formula, system, functional, remark, most stable charge state over the full EF range of the a-InGaZn4O7 bandgap [e]
O vacancy with added H near the amorphous HfO2/amorphous InGaZn4O7 interface, 0.6 Å into the amorphous InGaZn4O7 from interface 1, r²SCAN, one site in one model; shallow levels aren't counted; the passivant doesn't stay bonded at the defect; a nearby site is lower; a lower state of another sort isn't counted; includes a wider rearrangement of the stack; its depth differs with its charge, 3
O vacancy with added F near the amorphous Al2O3/amorphous InGaZn4O7 interface, 6.4 Å into the amorphous InGaZn4O7 from interface 1, HSE, one site in one model; shallow levels aren't counted, 1